Simulation summary

According to WC, the (1 1 1) facet of cubic BaF2 (14.5 Å thick film) has a surface energy per unit area of 0.37 J/m². In experiments on it, the surface energy is 0.28 J/m² ((111) face, extrapolated to 0 K, cleavage or contact angle).
At the DFT-PBEsol level, W2TeMoO12 (Pmmm) shows a volume per atom of 13.7 A^3/atom.